First-principles data

1. InGaZnO4 (amorphous, quench rate = 3 K/ps), O atom (bonded to 1 In, 1 Ga and 1 Zn; 3.71 Å from the defect) at interstitial H (charge -1; as a hydroxyl; nearest metals Zn at 2.4 Å, Ga at 2.5 Å, In at 2.6 Å, In at 2.7 Å and Zn at 3.0 Å): r2SCAN meta-GGA (remark: such values missed their lab check; a learned potential made the glass; it may ionize in a larger cell; metals trap two of the electrons, and in HSE06 such forms are almost never as stable as charge +1; includes a lasting rearrangement of the glass) ¹⁷O C_Q 3.32 MHz, EFG tensor asymmetry 0.70